First-principles data

gas-phase oxidative addition RhCp + SiH2Cl2 → RhH(SiHCl2)Cp | ωB97X-D3(BJ) | q(Rh) (Hirshfeld, reactant 1) 0.23 e | r(Si-H) for the reacting bond of reactant 2 1.47 Å | Si-H Mayer BO (reacting bond, reactant 2) 0.94 | Hirshfeld charge of the silicon atom in the second reactant 0.35 e
Al adatom on Al/Ni-terminated D513 Ni2Al3(11-20), without surface reconstruction | r²SCAN (remark: not checked against measurements; its lowest form is Al on Ni's site plus Ni adatom; this ideal face wouldn't be stable in equilibrium) | ΔEf^eff vs. stoichiometric bulk at 300 °C -0.45 eV
amorphous SiO₂ with 4.1 Si-CH₃ groups/nm², O atom (in O4Ru; bonded to Ru; one of 2 alike) of reacted RuO4 (turned into CH3O4Ru (with CH3 from the slab, on Si)), adsorbed at an areal density of 0.69/nm² | r²SCAN ΔSCF on r²SCAN+rVV10 geometries (remark: its lab check passed, but had no case like this; one small patch, and a learned potential made the glass; other products may be lower; less sure, as electrons probably drifted into a level that the hole pulls down) | O 1s core ionization energy (relative to the vacuum level of the surface with no adsorbate, calibrated using one experimental peak) 537.00 eV | O 1s relative binding energy (substrate line set to zero) -0.33 eV | O 1s final-state shift vs. the substrate line -1.64 eV
β-Si₃N₄ (P6₃/m), point defect Re_Si, charge -1, atom: N with 2 Si at 1.68 to 1.69 Å and 1 Re at 1.90 Å, 1.9 Å from the defect | r²SCAN ΔSCF (remark: such values missed their lab check) | nitrogen 1s core-electron binding energy minus its value at the same site in the defect-free lattice -0.95 eV | N 1s XPS chemical shift vs. the mean of all nitrogen sites in the defect-free crystal -1.25 eV | initial-state term of ΔEB(N 1s) (defective minus perfect crystal, same site) -0.55 eV | final-state contribution to the N 1s core-level shift relative to the same site in the perfect crystal -0.40 eV
AsHBr + H⁻ channel of DEA to gaseous AsH₂Br | ωB97M-V//ωB97X-D3(BJ) (remark: not checked against measurements) | Eth (thermochemical, 0 K) 2.15 eV
gaseous ZrF2(OH), name: difluoro(hydroxo)zirconium | B2GP-PLYP-D3(BJ)//ωB97X-D3(BJ) (remark: not checked against measurements) | vertical ionisation energy (VIE) 7.59 eV | adiabatic ionization energy 7.35 eV | vertical EA 0.67 eV | EA_adiab 0.75 eV | VDE of the anion 1.04 eV
carbon at the coincidence-lattice interface of rhodium (111) with the nitrogen-terminated (0001) face of WC-type TaN, Γ = 1/1.00 atoms/nm², 16:13 interface supercell, twisted by 13.9°, TaN lattice strained 1.5% and 1.5% | GGA-PBEsol (remark: not checked against measurements; an idealized interface, with no sites tried inside the TaN) | lowest segregation energy, referenced to an interstitial site in bulk Rh (negative values favour segregation) -0.10 eV
AlN(10-10), with one NH2 on each top Al and one H on each top N, gain peak (mostly the symmetric N-H stretch of hydrogen-bonded NH2 bonded to Al) in the infrared difference spectrum (after less before, reacting groups only, field normal to the surface, 20 cm-1 line width) of the step N-H* + Hf(NMe2)4 → N-Hf(NMe2)3* + HNMe2, 0.9 nm² cell | r²SCAN+rVV10 (remark: noisy force constants; the product may have lower forms) | harmonic vibrational frequency 3437 cm^-1
bare monoclinic HfO2(-111), C atom (bonded to 3 H and N; C-N 1.45 Å; one of 7 alike) of intact adsorbed Hf(NMe2)4, coverage 0.76 per nm² | r²SCAN ΔSCF on r²SCAN+rVV10 geometries (remark: not checked against measurements) | C 1s binding energy shift relative to C bonded to 3 H and one N in gas-phase TDMAH -0.39 eV | C 1s BE shift due to initial-state effects, relative to C with bonds to 3 H and N in Hf(NMe2)4 vapor 0.54 eV | C 1s binding-energy shift due to final-state effects, relative to carbon bonded to 3 H and N in gaseous tetrakis(dimethylamido)hafnium -0.93 eV
non-crystalline InGaZnO₄ formed by cooling at 3 kelvin per picosecond, In atom (neighbours O at 2.09, 2.09, 2.13, 2.14 and 2.21 Å; nearest metal Ga at 3.04 Å; 5.07 Å from the defect) at an O vacancy (charge +1; the missing O was bonded to 3 In and 1 Zn; nearest metals In at 2.1 Å, Zn at 2.2 Å, In at 2.6 Å, In at 3.1 Å and In at 3.3 Å) | r²SCAN (remark: a learned potential made the glass; it may ionize in a larger cell; this form is never the stable one in HSE06) | Ns↑ − Ns↓ in the atom's PAW sphere 0.010 electrons | p-electron spin moment of the atom within its PAW sphere 0.002 electrons | d-projected spin population within the atomic PAW sphere 0.001 electrons
P-O cleavage in PO(OH)₂-OSi(OH)₃ (cluster model of PSG, etchant: OH⁻, solvent: water), 3 further explicit waters, etchant at 1 mol/L, an alternative to the lowest path found, dissociative path | PBE0-D3(BJ)/SMD//B3LYP-D4 (remark: this method missed its lab check; rough, as a constrained structure stands in for a saddle) | free energy of activation ΔG_act (25 °C, max. rise from reactants or any prior minimum) 137.9 kJ mol⁻¹
Rh (Fm-3m), substitutional Ni solute on the Rh site at a coherent (111) twin boundary | r²SCAN | Bader charge on Ni at the site closest to the fault plane 0.24 e | nearest-neighbour distance of Ni at the site closest to the fault plane 2.666 Å | Bader charge on Ni in the bulk-like region far from the fault 0.26 e | nearest-neighbor distance of Ni far from the fault 2.669 Å | relaxation volume far from the fault -2.4 Å^3
β-ZrF4(100), reaction Zr* + 4 F* + SiBr4(g) → Zr vacancy + ZrF3Br(g) + SiFBr3(g) at a top Zr atom (originally bonded to 6 F), 1.54 nm² cell | ωB97M-V//r²SCAN+rVV10 (remark: r2SCAN+rVV10 missed its lab check on which materials etch) | overall reaction energy per atom removed 3.17 eV
aqueous half-reaction [Sn(OH)4(H2O)2] + 2 H⁺ + 2 e⁻ ⇌ [Sn(OH)2(H2O)] + 3 H2O | ωB97M-V/SMD//B3LYP-D4 with 12 explicit outer waters (remark: the method's mean absolute error on like measurements is 0.19 V) | standard reduction potential on the SHE scale 0.05 V
non-crystalline In-Zn oxide of metal composition In:Zn = 1:1, In atom (neighbours O at 2.15, 2.16, 2.19, 2.20, 2.24 and 2.54 Å; nearest metal Zn at 3.18 Å; 3.71 Å from the defect) at interstitial H (charge +1; as a hydroxyl; nearest metals In at 2.5 Å, In at 2.7 Å, In at 2.7 Å, Zn at 2.8 Å and Zn at 2.9 Å) | LAK ΔSCF on r²SCAN geometries (remark: not checked against measurements; a learned potential made the glass; includes a lasting rearrangement of the glass; without the cell's charged background, about 0.2 eV higher per unit of positive charge) | In 3d XPS binding energy shift vs. the mean over In atoms in the defect-free film 0.00 eV
Ir (Fm-3m), freestanding 0.68-nm-thick (110)-oriented thin film, 5-atomic-layer slab, ordered Cl adsorption on the top side at a coverage of 9.5 × 10¹⁴ atoms/cm² | r²SCAN (remark: not checked against measurements; magnetic here, unlike the bulk, perhaps spuriously; the adsorbed atoms are so close that they probably repel and overlap) | surface binding energy per adsorbed Cl atom with respect to ½ Cl₂ (negative if favourable, not ZPE-corrected) -1.59 eV